Calculations on the reaction cyclo[CCH(O)CHCH2CHCH]* + O* → cyclo[CCH(O)CHCHCHCH]* + OH* on Ir(211) with optB88-vdW//rev-vdW-DF2 (remark: not checked against measurements) yield a reaction energy at infinite separation of the adsorbed species of -0.04 eV.
Calculations on the reaction Zn-O + HF → Zn-F + H-O of one molecule with one Zn-O bond in amorphous InGaZnO4 (at one 2.05 Å bond picked for a low transition state, with the attacked Zn bonded to 4 O, and the leaving O to 2 Ga and 2 Zn at angles of 99°, 113° and 126° to the bond) with PBE0-D3(BJ) on r2SCAN+rVV10 geometries (remark: the same calculation in r2SCAN+rVV10 missed its lab check on reaction energies; a learned potential made the glass; other bonds change too; the search is unsure in glasses with a metal; the molecule falls apart with no barrier) yield a ΔrE relative to the infinitely separated molecule and glass, negative if exoergic of -0.31 eV.
Calculations on the reaction [C4H9O3P]H* + HfCl4 → [C4H9O3P]HfCl3* + HCl at a full inhibitor layer of butylphosphonic acid (bound by BuPO3H2 + OH* → PC4H10O3* + H2O; 0.7 per nm²) on methylated amorphous SiO2 with 2.8 × 10¹⁴ Si-CH3/cm² and 1.4 × 10¹⁴ OH/cm² (SiOCH model) (1.45 nm² of surface per supercell) with ωB97M-V//r2SCAN+rVV10 (remark: not checked against measurements; a chelated product may be lower; one patch of a glass that a learned potential made; the slab may have a lower form) yield a reaction energy including product desorption, relative to the separated reactants of -0.38 eV.
With optB88-vdW//rev-vdW-DF2, we obtain for the reaction CH3NC* + O* → CH2NC* + OH* on the Mo(111) surface (remark: not checked against measurements) a reaction energy at infinite separation of the adsorbed species of 0.57 eV.
With rev-vdW-DF2 on r2SCAN+rVV10 geometries, we obtain for the reaction Si-O + HBr → Si-Br + H-O of one molecule with one Si-O bond in OSG (SiCOH) with a Si-CH2-Si to Si-O-Si ratio of 1:3 (Si32C16O48H32 cell) (single site chosen for a low-energy transition state: bond length 1.63 Å, Si under attack with 3 O and 1 C neighbors, departing O with 2 Si neighbors and a bond angle of 130°) (remark: the same calculation in r2SCAN+rVV10 missed its lab check on reaction energies; the glass is a bond-switching model; the attacked bond doesn't fully break) a ΔrE relative to the infinitely separated molecule and glass, negative if exoergic of 0.48 eV.
With r2SCAN+rVV10, we obtain for the reaction Cl* + H* → HCl(g) (recombinative desorption) at neighbouring atoms of two dimers in one row (Si-Cl and Si-H) on otherwise clean Si(001)-2×1, with one Ga atom just under the site (2.36 nm² cell) (remark: not checked against measurements) a reaction energy including product desorption of 2.76 eV.
Calculations on the reaction Ir(Me-amd)(CO)2* + H* → Ir(CO)2* + HMe-amd* on Al/Ir-terminated IrAl(110) (HMe-amd: N,N'-dimethylacetamidine, Me-amd: N,N'-dimethylacetamidinate) with rev-vdW-DF2 (remark: this method puts whole depositions too far uphill) yield a reaction energy at infinite separation of the adsorbed species of 0.10 eV.
With rev-vdW-DF2//r2SCAN+rVV10, we obtain for the reaction SiH2Cl* → SiHCl* + H* (decomposition of an adsorbed fragment; the group's H moves to a surface Ge atom that is bonded to its site, and its Si atom bonds to a surface Ge atom that is bonded to its site) at neighbouring atoms of two dimers in one row (Ge-SiH2Cl and Ge-Cl) on clean Ge(001)-(2×1) apart from the reaction site (slab model with a 2.56 nm² lateral cell) (remark: not checked against measurements; a state with two lone dangling bonds may have a lower, spin-polarized form) a ΔE_rxn of 0.45 eV.
Calculations on the reaction RhF6* + AlI3* → RhF5* + AlFI3* on Al/Rh-terminated RhAl(110) with rev-vdW-DF2 (remark: this method puts whole depositions too far uphill; an adsorbate has partly split) yield a reaction energy at infinite separation of the adsorbed species of -4.43 eV.
With r2SCAN+rVV10//rev-vdW-DF2, we obtain for the elementary step AlH3I* → AlH2I* + H* at the Al/Sc-terminated (111) surface of Al3Sc (remark: this method puts whole depositions too far uphill; a pose with a barely broken bond is lower) a reaction energy at infinite separation of the adsorbed species of -0.70 eV.
Calculations on the reaction N-H* + Mo(C6H6)2 → N-Mo(C6H6)(C6H6·H)* on AlN(0001) with a mixed 3:1 NH2:NH3 termination, one group on every top Al atom (1.00 nm² of surface per supercell) with optB88-vdW//r2SCAN+rVV10 (remark: not checked against measurements; a structure isn't fully relaxed; the polar slab has an unscreened field) yield a reaction energy before product desorption, relative to the separated reactants of 1.29 eV.
With rev-vdW-DF2, we obtain for *SiBr2N(CH3)2 → *SiBrN(CH3)2 + *Br on TaSi2(10-12) (Si-terminated) (remark: not checked against measurements) a reaction energy at infinite separation of the adsorbed species of -0.43 eV.
With optB88-vdW//r2SCAN+rVV10, we obtain for the reaction Si-H* + Ru(dmpd)2 → Si-Ru(dmpd)* + Hdmpd (with further changes of bonds; Ru(dmpd)2 = bis(2,4-dimethylpentadienyl)ruthenium) on Si(100)-2×1:H, with a single H on every dimer atom (1.18 nm² of surface per supercell) (remark: not checked against measurements) a reaction energy before product desorption, relative to the separated reactants of -0.74 eV.
Calculations on the reaction Si2* → 2 Si* on Si-terminated tetragonal MoSi2(112) with rev-vdW-DF2 (remark: not checked against measurements; the surface itself rearranges) yield a reaction energy at infinite separation of the adsorbed species of 0.05 eV.
With rev-vdW-DF2, we obtain for Ni(cyclo-C(CHCH3)CHCHCHCH)* → Ni* + cyclo-C(CHCH3)CHCHCHCH* on Ni(111) (remark: this method puts whole depositions too far uphill) a reaction energy at infinite separation of the adsorbed species of 0.03 eV.
With optB88-vdW//r2SCAN+rVV10, we obtain for the reaction [C4H9S]* + Zr(NMe2)4 → NMe2* + [C4H9S]Zr(NMe2)3* (Zr(NMe2)4 = tetrakis(dimethylamido)zirconium) at a full inhibitor layer of butanethiol (bound by BuSH → C4H9S* + ½ H2; 6.1 per nm²) on bare Cu(111) slab (1.48 nm² of surface per supercell) (remark: not checked against measurements; a product has no bond to the surface, and might desorb; a surface atom is drawn up, over an unknown barrier) a reaction energy before product desorption, relative to the separated reactants of 1.64 eV and a reaction energy including product desorption, relative to the separated reactants of 3.85 eV.
With r2SCAN+rVV10, we obtain for the ligand transfer F* + AlCl(CH3)2 → CH3* + AlFCl(CH3), which hands CH3 to a top Hf atom (originally bonded to 5 F and 3 O) on fluorinated monoclinic HfO2(-111), with 18.3 F per nm² (1.31 nm² cell) (remark: not checked against measurements; other bonds change too; the starting site has a lower form; the surface is metastable, as it has a lower form) a reaction energy at infinite separation of both reactants and products of 0.40 eV, a reaction energy before product desorption, relative to the separated reactants of -1.12 eV and a product desorption energy of 1.52 eV.
Calculations on the reaction Ti(Cp)* + H* → Ti* + CpH* on Al-terminated γ-TiAl(110) with rev-vdW-DF2 (remark: this method puts whole depositions too far uphill) yield a reaction energy at infinite separation of the adsorbed species of 2.70 eV.
Calculations on the reaction Ti(CH3CH(CH2)O)(CH3CH(CH3)O)* → Ti(CH3CH(CH3)O)* + CH3CH(CH2)O* on Si/Ti-terminated C54-TiSi2(131) (axes a < b < c) with optB88-vdW//rev-vdW-DF2 (remark: this method puts whole depositions too far uphill) yield a reaction energy at infinite separation of the adsorbed species of 0.93 eV.
Calculations on the reaction N-H* + SiH3Cl → N-SiH3* + HCl on a-Si3N4 slab terminated by NH2 (4.3 nm⁻²) and NH (4.3 nm⁻²) (1.16 nm² of surface per supercell) with rev-vdW-DF2//r2SCAN+rVV10 (remark: not checked against measurements; its edge-sharing tetrahedra may be unusually reactive; one patch of a glass that a learned potential made; the slab has a lower form) yield a reaction energy including product desorption, relative to the separated reactants of 0.18 eV.
Calculations on the surface reaction Ti(C2H4)F3_ads → TiF3_ads + C2H4_ads on Al3Ti(110), Al termination with rev-vdW-DF2 (remark: this method puts whole depositions too far uphill) yield a reaction energy at infinite separation of the adsorbed species of 0.71 eV.
Calculations on the reaction RuOF2* → RuOF* + F* on Ru(0001) with r2SCAN+rVV10//rev-vdW-DF2 (remark: this method puts whole depositions too far uphill; may be bound too weakly, as this method favours another spin) yield a reaction energy at infinite separation of the adsorbed species of -0.16 eV.
With optB88-vdW//rev-vdW-DF2, we obtain for the reaction W(C6H6)2* → W(cyclo[CCHCHCHCHCH])(C6H6)* + H* on Si-terminated tetragonal WSi2(112) (remark: this method puts whole depositions too far uphill) a reaction energy at infinite separation of the adsorbed species of -2.14 eV.
With RPBE//rev-vdW-DF2, we obtain for the reaction HCN* → CH* + N* on Co/Si-terminated CoSi2(110) (remark: not checked against measurements) a reaction energy at infinite separation of the adsorbed species of -0.14 eV.
Calculations on the reaction In-O + HF → In-F + H-O of one molecule with one In-O bond in In2O3 (amorphous) (bond selected as typical, In–O distance 2.14 Å, first shell of 6 O for the attacked In and 3 In for the leaving O, In–O–In angles involving the bond 100°, 118°) with rev-vdW-DF2 on r2SCAN+rVV10 geometries (remark: the same calculation in r2SCAN+rVV10 missed its lab check on reaction energies; a learned potential made the glass; other bonds change too; the search is unsure in glasses with a metal; the molecule falls apart with no barrier; the attacked bond doesn't fully break) yield a ΔrE relative to the infinitely separated molecule and glass, negative if exoergic of 0.26 eV.
Calculations on the reaction Co(cyclo[CCHCHCHCH])* → Co* + cyclo[CCHCHCHCH]* on Al/Co-terminated CoAl(110) with optB88-vdW//rev-vdW-DF2 (remark: this method puts whole depositions too far uphill; the program warned about an electronic state) yield a reaction energy at infinite separation of the adsorbed species of 0.52 eV.
Calculations on the reaction O-H* + HfCp(OMe)3 → O-Hf(OMe)3* + CpH (HfCp(OMe)3 = (cyclopentadienyl)trimethoxohafnium) on non-crystalline Ta2O5 with 4.7 surface OH groups per square nanometer (1.27 nm² of surface per supercell) with rev-vdW-DF2//r2SCAN+rVV10 (remark: not checked against measurements; one patch of a glass that a learned potential made; the slab has a lower form) yield a reaction energy before product desorption, relative to the separated reactants of -1.39 eV, a reaction energy including product desorption, relative to the separated reactants of -1.07 eV and a desorption energy of the gaseous by-product of 0.32 eV.
With r2SCAN+rVV10//rev-vdW-DF2, we obtain for CHNH2* → NH2* + CH* on Si-terminated RhSi(011) (MnP type, lattice parameters b < a < c) (remark: not checked against measurements) a reaction energy at infinite separation of the adsorbed species of -0.20 eV.
With optB88-vdW//rev-vdW-DF2, we obtain for the reaction CH2CHCCH* → CHCHCCH* + H* on Rh(211) (remark: not checked against measurements) a reaction energy at infinite separation of the adsorbed species of 0.04 eV.
Calculations on *Al(C2H5)2 + *TaF5 → *Al(C2H5)2F + *TaF4 on Al-terminated Al3Ta(110) with r2SCAN+rVV10//rev-vdW-DF2 (remark: this method puts whole depositions too far uphill) yield a reaction energy at infinite separation of the adsorbed species of -0.82 eV.
Calculations on the reaction cyclo[CH(SiI2)CHCHCHCH]* → cyclo[CH(SiI)CHCHCHCH]* + I* on Ni-terminated δ-Ni2Si(100) (axes b < a < c) with r2SCAN+rVV10//rev-vdW-DF2 (remark: not checked against measurements) yield a reaction energy at infinite separation of the adsorbed species of -0.33 eV.
Calculations on the reaction Si (adatom) + Ga (top layer) → Si (top layer) + Ga (adatom) (an adatom's exchange into the top layer) on adsorbate-free GaSb(110) (slab model with a 1.58 nm² lateral cell) with HSE06-D3(BJ)//r2SCAN+rVV10 (remark: not checked against measurements) yield a ΔE_rxn of -0.71 eV.